Compound; Space group; Method; Remark; Bulk modulus divided by modulus of rigidity; Longitudinal wave velocity [km s⁻¹]; Transverse speed of sound [km s⁻¹]; Average speed of sound [km s⁻¹]; Debye temperature θD [K]; Minimum lattice thermal conductivity [W/(m·K)]
Ti4Ir2In5; P2/m, monoclinic; DFT-r2SCAN; metallic, and in good metals electrons carry most of the heat; 1.80; 4.64; 2.62; 2.92; 326; 0.78
ordered Mg0.5Zn0.5S; P-4m2, tetragonal; DFT-r2SCAN; -; 2.58; 5.85; 2.96; 3.32; 358; 0.86